First-principles data

Q: What does r²SCAN+rVV10 give for monoclinic NaZnAsSe3 in No. 11?
A: The average volume per atom is 24.1 Å^3/atom.

Q: What does r²SCAN give for trigonal Ba3Bi2CdO9 in No. 164?
A: The ε2 at 0.5 eV excluding the intraband (Drude) term is 1.0, the ε2 at 0.75 eV excluding the intraband (Drude) term is 1.2, the ε2 at 1 eV excluding the intraband (Drude) term is 1.7, the ε2 at 1.25 eV excluding the intraband (Drude) term is 2.0, the ε2 at 1.5 eV excluding the intraband (Drude) term is 1.9 and the ε2 at 2 eV excluding the intraband (Drude) term is 1.8.

Task: estimate the r²SCAN result for AgPoF6 in Fm-3m.
Answer: heat of formation -1.90 eV atom⁻¹

Q: What does r²SCAN give for HfTaC2 in P4/mmm?
A: The ⟨q_Bader⟩(Hf) is 2.05 e, the ⟨q_Bader⟩(Ta) is 2.01 e and the ⟨q_Bader⟩(C) is -2.03 e.